Computed values

With r²SCAN, we obtain for intermetallic AuCd in R-3m a second-order elastic constant C33 of 170.1 GPa, a second-order elastic constant C44 of 24.88 GPa, a Poisson's ratio (Voigt–Reuss–Hill average) of 0.433, an isotropic aggregate V_P of 2.954 km s⁻¹, a speed of sound (shear waves, polycrystal) of 1.013 km s⁻¹ and an elastic-constant Debye temperature T_D of 128.7 K. With r²SCAN, we obtain for KTl2InBr4 (potassium thallium indium bromide) in P2/m ((100) biaxial strain, ε = -0.8%) a min. optical phonon freq. at Γ (imag. as negative) of 14.36 1/cm, a mean electronic dielectric constant ε_∞ of 4.212 and a directionally averaged long-wavelength refractive index of 2.052. Calculations on SnSi2 (tin silicide) in Imma ((001) biaxial strain, ε = -1.5%) with PBEsol yield a mean atomic volume of 23.7 Å³/atom. With rigid-ion Morse (force field), we obtain for titanium orthosilicate (TiSiO4) in Cmmm a min. optical phonon freq. at Γ (imag. as negative) of 38.72 1/cm. With HISS, we obtain for HfZn5 in Cmmm a min. optical phonon freq. at Γ (imag. as negative) of 93.71 1/cm. Calculations on LiYPdSi (lithium yttrium palladium silicide) in F-43m with PBEsol (remark: without LO-TO splitting) yield a highest-frequency Γ mode without LO–TO splitting of 361 1/cm. Calculations on NaAg3HfSe4 in P-43m with evGW0@r2SCAN yield a calculated lowest direct band-gap energy E_dir of 2.689 eV. With PBEsol, we obtain for Cl4 Rb1 S1 Ta1 in C2 ((010) biaxial strain, ε = +2%) a unit-cell edge length a of 11.84 angstrom, a lattice constant b of 5.037 angstrom, a cell parameter along the c axis of 7.167 angstrom, a D_calc of 3.685 g/cm^3, a mean nearest-neighbor separation of 2.463 angstrom and a minimum first-shell coordination distance d_min of Cl of 2.364 angstrom. With optB88-vdW, we obtain for TaMo8 in I4/mmm a DOS within ~0.2 eV of E_F of 0.547 states/eV per atom. Calculations on ordered AlClI0.5Br1.5 in P1 with rVV10 yield a mean atomic volume of 27.8 Å³/atom. With r²SCAN, we obtain for Ga4 Hg1 P4 Te1 in R3m ((0001) biaxial strain, ε = -3.6%) a mean atomic volume of 21.5 Å³/atom. With PBEsol, we obtain for Mg4ZnSe5 in R3m (at 6 GPa) a min. optical phonon freq. at Γ (imag. as negative) of 22.41 1/cm, a mean electronic dielectric constant ε_∞ of 5.234, a directionally averaged long-wavelength refractive index of 2.288 and a double refraction (n_e − n_o) of -0.035.